DFT results

compound, symmetry, method, remark, mean bond length at the Li site for 5-fold coordination [Å]
Na3LiH12Si8O24, "P1, no. 1", r2SCAN meta-GGA, doubtful: a label or description may not fit the structure that was computed, 2.158